r2SCAN-L gives LuPt2Ge2 (space group I4/mmm) a density of states within about 0.4 eV of the Fermi energy of 0.493 states/eV per atom.